1. FeY2BiO6 (space group R3): DFT (PBEsol) (remark: not the ground state) bulk modulus B 138 GPa
2. Pt7Mn (space group I4/mmm): PET-OMat-S (machine-learned potential) bulk modulus B 193 GPa
3. Co6FeNi (space group Cmmm): MEAM (force field) bulk modulus B 202 GPa
4. PdFr2H4 (space group I4/mmm): r2SCAN meta-GGA bulk modulus B 12 GPa